DFT results

| Compound | Space group | System | Functional | Remark | ²⁷Al Fermi contact coupling A_iso [MHz] | ²⁷Al anisotropic hyperfine constant b (A∥ = a + 2b) [MHz] |
|---|---|---|---|---|---|---|
| θ-Al2O3 | C2/m | Si on Al's site next to a vacancy of O, charge 0, spin 1/2, on the Al site with 4 O at a mean 1.77 Å and the O site with 3 Al at a mean 1.79 Å, about C1 symmetry, nucleus: Al with 3 O at 1.81 to 1.87 Å and 1 Si at 2.45 Å, 2.99 Å from the atom with the most spin | PBEsol on HSE06 geometries | the isotropic part lacks core polarization | 46.7 | 17.1 |
| wurtzite AlN | P63mc | Hg on Al's site, charge +1, spin 1, about Cs symmetry, nucleus: Al with 4 N at 1.87 to 1.90 Å, 3.84 Å from the atom with the most spin, mean of 2 alike | DD-PBE0 on HSE06 geometries | the isotropic part lacks core polarization | -3.57 | 0.52 |